Within r2SCAN+rVV10, the reaction O(surface) + F2(g) → 2 F(surface) + 1/2 O2(g) on rearranged form of fluorinated β-Ga2O3(010), with terminal F and bridging F, after replacing 2.2 O per nm² by 2 F each (periodic surface cell, 1.37 nm² in area) (remark: not checked against measurements; a rebuilt layer, which a real surface needn't reach) is found to have a cumulative average reaction energy up to this coverage, starting from zero of -4.16 eV.

Within scalar-relativistic CCSD(T), the isolated neutral Ne–Y diatomic system (lowest-energy state found, zero impact parameter, as a function of c.m. collision energy) (remark: not checked against measurements) is found to have a distance of closest approach at 3000 eV of 0.3032 Å.

Within transition-state theory on rev-vdW-DF2//r2SCAN+rVV10, the reaction [C2H5S]* + HfCp(NMe2)3 → NMe2* + [C2H5S]Hf(C5H5)(NMe2)2 (HfCp(NMe2)3 = (cyclopentadienyl)tris(dimethylamido)hafnium) at a full inhibitor layer of ethanethiol (bound by EtSH → C2H5S* + ½ H2; 6.1 per nm²) on clean W(110) (at a gas pressure of 10 Pa, in a 1.48 nm² simulation cell) (remark: not checked against measurements; from a constrained structure, not a true saddle; with estimated vibrations) is found to have a log k (base 10, k in s⁻¹) for the surface reaction from the adsorbed state at 250 °C of -52.6.

Within r2SCAN+rVV10, a shorted capacitor of wurtzite AlN (0001) between RuO2-ended SrRuO3(001) electrodes (8 cation planes thick, cubic perovskite SrRuO3 strained to fit the film, single domain) (remark: not checked against measurements) is found to have a lower principal misfit strain in the electrode fitted to the film (+ tensile, − compressive) of -3.1 % and a principal strain ε_max of the electrode constrained to the film lattice (negative if compressive) of 0.7 %.

acetylacetone (enol) adsorbed on dried amorphous SiO2, with strained, exposed Si and 1.4 free OH per nm² (associative (non-dissociative) adsorption at 0.69 nm⁻²) was studied in RPBE-D3//r2SCAN+rVV10 (remark: the same calculation in r2SCAN+rVV10 missed its lab check; one small patch, and a learned potential made the glass; the surface is metastable, as it has a lower form; at best metastable, as a reacted form is lower in r2SCAN+rVV10), where its adsorption energy (negative if bound) equals -1.44 eV.

Within ωB97M-V//ωB97X-D3(BJ), the gas-phase dissociation MoH2Cl2⁺ (rearranged) → MoH2Cl⁺ (rearranged) + Cl (remark: not checked against measurements; a ground state's spin is unsure) is found to have a dissociation energy at 0 K of 3.27 eV.

missing oxygen atom in amorphous Ga-Zn oxide with an Ga-to-Zn atomic ratio of 1:1 (independent structural model 3 with 162 atoms) was studied in HSE06 + transition-state theory with r2SCAN prefactors (remark: a learned potential made the glass; not checked against measurements), where its base-10 logarithm of the defect diffusivity in cm²/s at 100 °C in the +2 charge state equals -21.3, its base-10 logarithm of the defect diffusivity in cm²/s at 200 °C in the +2 charge state equals -16.7, its base-10 logarithm of the defect diffusivity in cm²/s at 300 °C in the +2 charge state equals -13.8 and its base-10 logarithm of the defect diffusivity in cm²/s at 400 °C in the +2 charge state equals -11.7.

Within LAK on r2SCAN geometries, an O atom (bonded to 4 In; 2.99 Å from the defect) at an O vacancy holding two H (charge 0; as two H on metals; the missing O was bonded to 3 In and 1 Zn; nearest metals In at 2.1 Å, In at 2.2 Å, Zn at 2.3 Å, In at 3.1 Å and In at 3.2 Å) in amorphous In-Ga-Zn oxide (In:Ga:Zn = 10:1:1) (remark: such values missed their lab check; a learned potential made the glass) is found to have a ¹⁷O quadrupolar coupling constant C_Q of -2.58 MHz.

Within r2SCAN-D4//ωB97X-D3(BJ), the gas-phase dissociative electron attachment e⁻ + CF3OCH3 → CF3⁻ + OCH3 (parent molecule: methyl trifluoromethyl ether) (remark: not checked against measurements) is found to have an E_th (thermochemical, 0 K) of 2.59 eV.

gaseous AlEtCl⁺ (singlet, cation of: chloro(ethyl)aluminium) was studied in ωB97X-D3(BJ), where its ZPE correction equals 1.827 eV.

wurtzite AlN with Yb on 4.17% of the cation sites (stress-free, one quasi-random Al46Yb2N48 cell, lowest unconstrained path found for polarization reversal in 48 formula units) was studied in HSE06 on r2SCAN+rVV10 geometries (remark: not checked against measurements), where its barrier height for polarization switching equals 82.0 meV per formula unit.

the Mo monomer on a monolayer of Rh strained pseudomorphically to Ru(0001) was studied in r2SCAN+rVV10 (remark: the added element's arrangement is assumed), where its shortest adatom–Rh bond length at the saddle point of the hop with the lowest activation energy equals 2.23 Å, its Δz from the clean surface's topmost atom, at the saddle point of the hop with the lowest activation energy equals 1.69 Å, its Bader charge in the transition state (TS) of the easiest hop equals 0.70 e and its absolute Hirshfeld spin moment of the adatom at the saddle point of the easiest hop equals 0.00 μ_B.

the aqueous equilibrium [Ce(NH2OH)(H2O)7]³⁺ ⇌ [Ce(NH2O)(H2O)6]²⁺ + H2O + H⁺ (ligand, in any protonation state: hydroxylamine) was studied in LC-ωPBE-D3(BJ)/SMD//B3LYP-D4 with no outer waters and a literature proton hydration energy (remark: the same calculation in ωB97M-V/SMD missed its lab check; the method's mean absolute error on like measurements is 4.1 log units), where its ionisation constant pKa at 25 °C equals 5.9.

Within HSE06 (partly with r2SCAN force constants) + T-matrix and Boltzmann transport, the Hf(C) defect in 4H-silicon carbide (4H polytype, hexagonal C site, charge state +2, Hf relaxed off-center, resembling a vacancy-interstitial pair, free-carrier scattering neglected, defect concentration 1×10²⁰ cm⁻³, directionally averaged) (remark: the same calculation in r2SCAN missed its lab check on dopants that give free carriers; the defect's scattering is probably a little low; from a small supercell, whose images affect the defect strongly) is found to have a κ_L (300 K, defect IFC perturbation only) of 188 W m-1 K-1.

Within RPBE//rev-vdW-DF2, CHC* on Si-terminated HfSi(210) (cell axes b < c < a) (remark: the same calculation in rev-vdW-DF2 missed its lab check) is found to have a formation energy (reference species: CH4(g), H2(g)) of 3.58 eV.

Within DFT-r2SCAN, an O atom (bonded to 4 Zn at 1.96 to 2.07 Å) in amorphous In-Ga-Zn oxide (In:Ga:Zn = 1:1:4) (defect-free, quenched sample 4) (remark: such values missed their lab check; a learned potential made the glass) is found to have a ¹⁷O quadrupolar coupling constant C_Q of 1.64 MHz and a η_Q of 0.60.

The reaction Si-O + HF → Si-F + H-O of one molecule with one Si-O bond in organosilicate glass (SiCOH) with one methyl group to three Si (modelled as Si30C10O55H30) (at one 1.61 Å bond picked as typical, with the attacked Si bonded to 4 O, and the leaving O to 2 Si at an angle of 132° to the bond) was studied in r2SCAN+rVV10 (remark: this method missed its lab check on reaction energies; the glass is a bond-switching model), where its E(product) − E(empty glass) − E(free molecule) equals 0.13 eV.

The reaction GeH3SiH3(g) + H* → GeH3* + SiH4(g) (exchange with a surface group; the molecule's Ge atom gives one of its own H atoms to the leaving group, and takes the surface's) at a surface Ge atom next to Ge on H-saturated Si(001)-(2×1) surface (simulation box cross-sectional area: 2.36 nm2) was studied in RPBE//r2SCAN+rVV10 (remark: not checked against measurements), where its E_a (from the adsorbed state) equals 1.20 eV, its energy of the transition state with respect to the infinitely separated reactants equals 1.62 eV, its activation barrier for the reverse reaction, starting from the adsorbed products equals 1.73 eV and its overall barrier for reaction and desorption, taken as the largest uphill energy difference from any earlier to any later state equals 1.62 eV.

A loss peak (mostly the O-H stretch of OH bonded to two Al) in the infrared difference spectrum (after less before, reacting groups only, field normal to the surface, 20 cm-1 line width) of the step O-H* + SiH2Cl2 → O-SiH2Cl* + HCl on hydroxylated α-Al2O3(0001), with 15.3 bridging OH per nm² (1.4 nm² cell) was studied in r2SCAN+rVV10 (remark: such values missed their lab check in r2SCAN+rVV10; the product may have lower forms), where its band position (harmonic approximation) equals 3865 cm-1.

The C(O) defect in monoclinic zirconium dioxide [P2_1/c] (charge state +3, 3-fold coordinated O site, C1 symmetry) was studied in DFT-r2SCAN, where its interatomic distance d_C–O from the defect C, averaged over 2 adjacent O atoms equals 1.391 Å and its net μ_spin equals 1 μ_B.

indium- and chlorine-doped TiO2 anatase (1 In in place of titanium and 1 Cl in place of oxygen in 8 formula units) (lowest-energy config. found, stress = 0, SG P1, ideal anatase axes, a ≤ b, single domain, const. strain, T = 0 K) was studied in r2SCAN+rVV10 with PBEsol's Born charges and ε∞ (remark: this method missed its lab check; functionals give different forms of the anatase cell; functionals disagree on how polar it is), where its smallest principal value of the zero-frequency dielectric tensor equals 17.0, its intermediate principal static dielectric constant equals 19.6 and its largest principal component of the total (electronic + ionic) static dielectric tensor equals 31.8.

Al(CH3)2I adsorbed on the Mo(321) surface was studied in rev-vdW-DF2 (remark: this method missed its lab check on binding energies; some starts fell apart, so it may be short-lived), where its ΔG_ads (harmonic approximation, 200 °C, 10 Pa) equals -1.69 eV, its ΔG_ads (harmonic approximation, 300 °C, 10 Pa) equals -1.39 eV and its ΔG_ads (harmonic approximation, 400 °C, 10 Pa) equals -1.10 eV.

gaseous NbOCl3⁻ (doublet, anion of: trichlorooxoniobium) was studied in ωB97X-D3(BJ), where its ZPE correction equals 0.163 eV, its lowest vibrational frequency in the harmonic approximation equals 55 cm-1 and its highest harmonic frequency equals 1016 cm-1.

Within rev-vdW-DF2, NiO(Me-amd)* decomposition to NiO* and Me-amd* on Ni(111) (Me-amd: N,N'-dimethylacetamidinate) (remark: this method puts whole depositions too far uphill) is found to have an energy change of the surface reaction, each species adsorbed on its own of 0.60 eV.